Cs2Sc2PaSe6 [C2/m]; r2SCAN+rVV10; Pa-projected spin moment magnitude from a calculation with spin-orbit coupling: 0.86 μB; spin contribution to the total magnetic moment with SOC: 0.93 μB per formula unit
YbThGe2O7 [C2, monoclinic]; r2SCAN; 450 nm reflectance: 8 %; 550 nm reflectance: 6 %; 633 nm reflectance: 11 %; 650 nm reflectance: 11 %